Compound & Symmetry & Case & Theory & Remark & Conduction band minimum below the vacuum level [eV] \\
\hline
MgIn2TiN4 & P-6m2 & (11-20) surface, 5.3 Å film & DFT (PBEsol) & - & 4.26 \\
WMoS$_{3}$Te & Pmn2$_{1}$, No. 31 & nanosheet, 2-layer slab & DFT-LDA & doubtful & 5.44 \\